| crystal | space group | case | method | result |
|---|---|---|---|---|
| tetragonal MgSc4Al5 (101) surface | P4/mmm | film 12.5 angstroms in thickness | HSE06 hybrid DFT | calculated energy band gap 0.00 eV |
| MgZr2Rh | P4mm | neutral Rh vacancy, 32-atom cell | DFT (PBEsol) | average DOS within approximately ±0.4 eV of the Fermi level 0.629 states/eV per atom |
| B11 TiAu | P4/nmm | Ge substituting for Au, 1 in 16 | DFT (PBEsol) | substitutional energy 0.33 eV |
| orthorhombic ScTi2N2 (010) surface | Immm | film 8.2 angstroms in thickness | HSE06 hybrid DFT | average DOS within approximately ±0.2 eV of the Fermi level 0.309 states/eV per atom |